Calculated properties

compound & system & method & remark & Hf 4f7/2 core-level shift with respect to the substrate line [eV] & Hf 4f7/2 initial-state shift vs. the substrate line [eV] & Hf 4f7/2 core-level shift from the substrate line (final-state part only) [eV] \\
\hline
(-111)-oriented monoclinic HfO2 with a hydroxylated surface holding 2.3 terminal OH, 2.3 bridged OH and 2.3 H2O per square nanometre & surface Hf atom (bonded to 6 O, and to N of the adsorbate; 1.9 Å below the adsorbate-free surface's top heavy atom) beside reacted Sn(NMe2)4 (turned into C8H25N4Sn (with H from the slab, on Hf and O)), coverage 0.76 per nm² & r2SCAN ΔSCF on r2SCAN+rVV10 geometries & its lab check passed, but had no case like this; other products may be lower; less sure for a transition metal in a compound & 0.06 & 0.08 & -0.02 \\